DFT results

Cr5LiSe8 in Cm, monoclinic was studied in r²SCAN, where its magnetic moment equals 1.07 μ_B/atom.

Within r²SCAN+rVV10, C3H5KN4O3S in P2_1/c, monoclinic is found to have a conduction-band effective mass of 9.20 m0.

BiCl6CsV in P312, trigonal was studied in r²SCAN+U+rVV10, where its average QTAIM atomic volume of Cs equals 38.9 Å^3, its average QTAIM atomic volume of Bi equals 20.4 Å^3, its average QTAIM atomic volume of V equals 11.5 Å^3 and its average QTAIM atomic volume of Cl equals 33.1 Å^3.

Within r²SCAN, MgNi5Al4 in P4/mmm is found to have a CIELAB lightness of 69, a CIELAB a* of 6, a CIELAB b* of -9 and a chroma in the CIE L*a*b* colour space of 10.

Within r²SCAN+rVV10, C9H14Br2O2 in P-1 is found to have a mean atoms-in-molecules (AIM) charge on C of 0.22 e, a mean atoms-in-molecules (AIM) charge on H of 0.04 e, a mean atoms-in-molecules (AIM) charge on O of -1.09 e and a mean atoms-in-molecules (AIM) charge on Br of -0.18 e.

Cu2MgAlTe4 in I-42m was studied in r²SCAN+rVV10, where its absorptive part of the interband relative permittivity at 3 eV equals 2.5 and its absorptive part of the interband relative permittivity at 5 eV equals 8.9.

Na2O4TiZn in I-4, tetragonal was studied in r²SCAN, where its Ti quadrupolar coupling constant CQ (absolute value) equals 6.53 MHz, its maximum titanium nuclear quadrupole resonance (NQR) frequency equals 1.40 MHz, its main component Vzz of the EFG tensor at O equals 3.38 ×10²¹ V/m², its asymmetry parameter of the electric field gradient at O equals 0.11, its O quadrupolar coupling constant CQ (absolute value) equals 2.09 MHz and its maximum oxygen nuclear quadrupole resonance (NQR) frequency equals 0.626 MHz.

BiIn2LiO6 in R3, rhombohedral was studied in r²SCAN shifted to the HSE06 gap, where its computed excess of the optical onset over the energy gap equals 0.39 eV, its direct-transition absorption onset at α = 10 × 10⁴ cm⁻¹ equals 3.43 eV, its direct contribution to the absorption coefficient at 589 nm equals 0.00 per μm and its ideal solar conversion efficiency of a 0.5 micron thick PV cell without phonon-assisted absorption equals 7.2 %.

Within r²SCAN, Zr2TiNi2Pd2As4 in Pm is found to have a partial DOS of Zr 4d states at EF per eV and Zr atom of 0.37, a partial DOS of Ti 3d states at EF per eV and Ti atom of 0.52, a partial DOS of Ni 3d states at EF per eV and Ni atom of 0.20, a partial DOS of Pd 4d states at EF per eV and Pd atom of 0.089, a partial DOS of As 4s states at EF per eV and As atom of 0.006 and a partial DOS of As 4p states at EF per eV and As atom of 0.069.

Cu5S7Sn2 in Cc, monoclinic was studied in r²SCAN, where its sulfur 3p band centre (filled states only, Fermi level at zero) equals -4.06 eV.

AlSc7 in Fm-3m, cubic was studied in r²SCAN, where its shear elastic modulus equals 33.8 GPa, its modulus of elasticity equals 85.2 GPa, its Poisson's ratio (μ) equals 0.26, its mass per unit volume equals 3.02 g/cm3, its bulk modulus (K) equals 59.1 GPa and its A^U equals 1.9.

Within r²SCAN+rVV10, Ba6SSe3Te2 in C2/m, monoclinic is found to have a ΔE_hull of 27 meV/atom, an E_coh per atom of 4.75 eV atom⁻¹, a mass per unit volume of 4.93 g/cm3 and a formation enthalpy with spin-orbit coupling of -2.281 eV atom⁻¹.